First-principles data

When CoLa2MgZn (space group #123) is calculated with r2SCAN, the resistivity × MFP, worst axis is 17.4 ×10⁻¹⁶ Ω m².